Calculated properties

## 1T-LiTiS2(10-10) surface (#164), film thickness 8.8 Å
GGA-PBE results
WF: 4.72 eV